Simulation summary

With vdW-DF3-opt2, we obtain for GePTe3 in R-3 (-1.5% biaxial strain in the (0001) plane) a calculated band gap of 0.00 eV.
With LDA, we obtain for ZnSe (zinc monoselenide) (uniaxially strained by -3% along [001]) a calculated band gap of 1.19 eV. Experiment gives unstrained ZnSe (zincblende, F-43m) a band gap of 2.67 eV.
Calculations on Hf4AlPb in #97 with MACE-MPA-0 (machine-learned potential) yield a bulk modulus of 112 GPa.
With MACE-MPA-0+D3(BJ) (machine-learned potential), we obtain for TiSi2C3 in #119 a bulk modulus of 183 GPa.
With r²SCAN, we obtain for ordered Cd0.25Zn0.75Se0.75Te0.25 in #160 a volume of 25.6 Å³/atom.
Calculations on zinc blende magnesium selenide in #216 with r²SCAN+D3(BJ) yield a static dielectric constant of 6.6.
Calculations on ZnY in #221 (in the MgY lattice) with PET-OMAD-S (machine-learned potential) (remark: without LO-TO splitting) yield a highest zone-center phonon frequency of 98 cm-1.
Calculations on PtGeSi in #216 with HSE yield a density of states within about 0.2 eV of the Fermi level of 0.317 states/eV per atom and a mean Fermi velocity of 10.95 10⁵ m/s.
With rVV10, we obtain for Ba2Ca2IBr7 in Cm a calculated smallest direct gap of 3.371 eV.
With r²SCAN+SOC, we obtain for MgTi4InN2 in P-6m2 a formation energy of -1.13 eV/atom.
Calculations on ordered PbS0.6Se0.4 in #166 (uniaxially strained by -3% along [0001]) with r²SCAN yield a lattice constant a of 4.326 Å, a lattice constant c of 50.87 Å, a density of 7.794 g/cm³, a mean distance to the nearest neighbour of 3.011 Å, a shortest distance from S to its first shell of neighbours of 2.988 Å and a longest distance from S to its first shell of neighbours of 2.992 Å.
With GGA-PBEsol, we obtain for Hf2AlSi2 in #71 (ε_biax = +1.6% in the (010) plane) a density of states within about 0.2 eV of the Fermi level of 0.416 states/eV per atom, an energy relative to the unstrained cell of 6.664 meV/atom and a mean in-plane stress, positive in tension of 3.908 GPa.
With GGA-PBEsol, we obtain for Al2CTe in #122 a lowest optical phonon at the zone centre (negative if imaginary) of 107.1 cm⁻¹.
Calculations on SrCu2Si2 in #139 with rSCAN yield a density of states within about 0.2 eV of the Fermi level of 0.308 states/eV per atom.
With r²SCAN50, we obtain for Rb2CAs2 in C2/m a calculated smallest direct gap of 4.182 eV.
With SevenNet-0 (machine-learned potential), we obtain for AlCoMoNi in #47 a bulk modulus of 194 GPa.
Calculations on CoRh in #38 with HSE12 (remark: doubtful: the cell isn't fully relaxed) yield a calculated band gap of 0.00 eV.
Calculations on Cs2LaLuS4 in #164 with r²SCAN+D3(BJ)-ATM (remark: without LO-TO splitting) yield a highest zone-center phonon frequency of 284 cm-1.
Calculations on GeSn4C in #8 (at 1.5 GPa) with LDA yield a density of states within about 0.2 eV of the Fermi level of 0.140 states/eV per atom.
With HSE, we obtain for TiRuCoGa in #216 (at 2 GPa) (remark: doubtful) a calculated band gap of 0.46 eV.
With SCAN, we obtain for gamma′-tetranickel nitride (under biaxial strain of +2.4% in the (001) plane, other dimensions fixed) (remark: doubtful: the cells may be in different spin or electronic states, so their differences needn't come from the stated change) a net magnetic moment of 0.37 μB/atom.
Calculations on BeZn2CdSe4 in #111 with HSEsol yield a calculated smallest direct gap of 2.328 eV.
With WC, we obtain for MoNb4N5 in #187 a formation energy of -1.41 eV/atom.
Calculations on W3Se4Te2 in P-3m1 (on the lattice of Zr3Se4Te2) with rVV10 yield a density of states within about 0.2 eV of the Fermi level of 0.589 states/eV per atom.